First-principles data

- hydroxylated α-Al2O3(0001), with 15.3 bridging OH per nm², adsorbed product of the step O-H* + CoCp2 → O-Co(C5H5)* + CpH, coverage 0.73 per nm²: r2SCAN on r2SCAN+rVV10 geometries (remark: the program warned about the relaxation's electronic state; the product may have lower forms) shift of the vacuum level by the adsorbate (relative to the adsorbate-free surface) 0.64 eV